Calculations on tetragonal Au4Ag3Mn [I4/mmm] with r2SCAN yield a D(EF) of 0.28 per eV per atom. Calculations on monoclinic In2Ir2Sr [P21/m] with r2SCAN yield a D(EF) of 0.49 per eV per atom. Calculations on In5Ga [Cmmm] with r2SCAN yield a D(EF) of 0.42 per eV per atom. Calculations on monoclinic BiSc4AsTe2 [P2/m] with r2SCAN yield a D(EF) of 0.54 per eV per atom. Calculations on tetragonal Zn2CoTa [P4mm] with r2SCAN yield a D(EF) of 0.48 per eV per atom. Calculations on hcp Ir [P63/mmc] with r2SCAN yield a D(EF) of 1.11 per eV per atom. With r2SCAN, we obtain for orthorhombic Ga5Ir6Mn [Immm] a D(EF) of 0.16 per eV per atom. Calculations on LaRh2Ga2 [P4/nmm] with r2SCAN yield a D(EF) of 0.46 per eV per atom.